Computed values

Q: What does DD-PBE0 on HSE06 geometries give for a technetium atom occupying an indium lattice site in bixbyite diindium trioxide (space group Ia-3) (charge +1, spin 3/2, on the In site with 6 O at a mean 2.18 Å, about S6 symmetry, nucleus: In with 6 O at 2.12 to 2.22 Å, 3.84 Å from the atom with the most spin, mean of 6 alike)?
A: The C_Q(¹¹⁵In) is -122 MHz and the spin density integrated over the atom's Voronoi cell is 0.003 electrons.

Q: What does PBEsol on HSE06 geometries give for a complex of an indium atom occupying a gallium lattice site and a lithium atom occupying a gallium lattice site in gallium mononitride (charge 0, spin 1, about C1 symmetry, nucleus: In with 4 N at 2.09 to 2.12 Å, part of the defect, 3.81 Å from the atom with the most spin)?
A: The C_Q(¹¹⁵In) is -69.3 MHz and the spin density integrated over the atom's Voronoi cell is 0.004 electrons.